Calculated properties

Ca₄Al₆O₁₂Te (space group I4̄3m, cubic)
functional: DFT-HSE06
calculated minimum direct band gap: 4.19 eV

Zr5Sn3 (space group P63/mcm), (10-12) surface
functional: DFT (LDA)
WF: 4.28 eV

Pd₂Zn (space group I4/mmm, tetragonal)
functional: DFT-r2SCAN
shear modulus: 56 GPa
modulus of elasticity: 152 GPa

ZrAuZn4 (space group I-4m2)
functional: DFT-r2SCAN
bulk modulus B: 113 GPa

Ca₃ZnO₄ (space group P4/mmm, tetragonal)
functional: r2SCAN+rVV10
formation enthalpy: -2.81 eV per atom

Ca₂Ga₃Si (space group Pmm2, orthorhombic), (010)-oriented surface
functional: DFT-r2SCAN
surface energy σ: 1.08 J/m2

Y₂MnCo₂ (space group Cmce, orthorhombic)
functional: DFT-r2SCAN
ρ_calc: 6.11 g/cm3
signed distance to the hull of all other phases (positive above): 75 meV atom⁻¹
cohesive energy per atom: 4.24 eV per atom
density of states at the Fermi energy: 0.70 per eV per atom

HgCdTeS (space group Pmc21)
functional: r2SCAN+rVV10
volume per atom: 29.7 A^3/atom

Zr₂Co₃Ni₄ (space group Fmmm, orthorhombic)
functional: DFT-r2SCAN
remark: the magnetic order is undecided
maximum local magnetic moment: 1.68 μ_B
spontaneous magnetization: 0.44 T
unsigned degree of spin polarisation at EF: 24 %
energy by which FM order is favored over the best competing order: 2 meV per magnetic atom

Ti₃GeO₈ (space group C222, orthorhombic), neutral vacancy on the O sublattice
functional: DFT-r2SCAN
vacancy-induced Δμ_tot: 0.00 μ_B

Cu₄MnTe₄ (space group I4̄2m, tetragonal)
functional: r2SCAN+rVV10
lowest antisite pair formation energy: 0.38 eV

Ta6W5Ir (space group Immm)
functional: r2SCAN+rVV10
ρ_calc: 18.41 g/cm3
signed distance to the hull of all other phases (positive above): 17 meV atom⁻¹
cohesive energy per atom: 8.54 eV per atom
density of states at the Fermi energy: 0.42 per eV per atom

wurtzite ZnSe, Cu at the Zn position
functional: r2SCAN, against HSE06's band edges
acceptor ionization energy ΔEA from the valence band edge: 1.09 eV
deepest defect transition level, from the nearer of the VBM and CBM: 1.09 eV

PtAu15 (space group P-6m2)
functional: DFT-r2SCAN
ρ_calc: 18.77 g/cm3
signed distance to the hull of all other phases (positive above): 12 meV atom⁻¹
cohesive energy per atom: 3.55 eV per atom
density of states at the Fermi energy: 0.34 per eV per atom

monoclinic Gd2O3 (space group C2/m)
functional: r2SCAN (on a learned potential's structures, which DFT didn't relax again where its forces were small, with any size correction from that potential's own relaxations)
remark: here with no correction for the supercell's size
3D O vacancy migration barrier: 0.85 eV

La₂N₂S (space group C2/c, monoclinic)
functional: DFT-r2SCAN
magnetization M: 0.00 μ_B/atom

NbS (space group P6̄m2, hexagonal)
functional: DFT-r2SCAN
remark: with most of the surface rearranged
crystal elongation from the Wulff construction: 1.07
degree of flatness of the equilibrium particle shape: 1
fraction of the Wulff shape covered by the predominant {hkl} family: 59 %
Wulff-shape surface energy Σγ_hkl A_hkl/ΣA_hkl: 1.10 J/m2
formation energy of a 5 nm nanoparticle: -0.936 eV per atom
sphericity Ψ of the equilibrium particle shape: 0.96

Y₇TaPd₄₀Sn₈ (space group I4/mmm, tetragonal)
functional: DFT-r2SCAN
calculated electronic band gap: 0.00 eV

HoAgSeS (space group P3m1, trigonal), start: r²SCAN
functional: GW (G0W0 from r2SCAN)
remark: 4f levels left out
calculated electronic band gap: 3.14 eV

Hf2NbSi2 (space group P4/mbm)
functional: DFT-r2SCAN
shear modulus: 118 GPa
modulus of elasticity: 286 GPa

K2NiF4-type Ba₂ZrO₄, Ca at the Zr position
functional: r2SCAN, against HSE06's band edges
deepest defect transition level, from the nearer of the VBM and CBM: 1.28 eV

Ag₂₄SbP₇Se₃₂ (space group Cm, monoclinic)
functional: r2SCANh
calculated electronic band gap: 1.34 eV

KAgSe (space group P4/nmm)
functional: DD-RSH-CAM with spin-orbit coupling
calculated bandgap difference (lowest direct − fundamental, DD-RSH-CAM): 0.00 eV

Fe₅Ni₆Si (space group C2/m, monoclinic)
functional: DFT-r2SCAN
ρ_calc: 8.21 g/cm3
signed distance to the hull of all other phases (positive above): 37 meV atom⁻¹
cohesive energy per atom: 4.83 eV per atom
density of states at the Fermi energy: 0.55 per eV per atom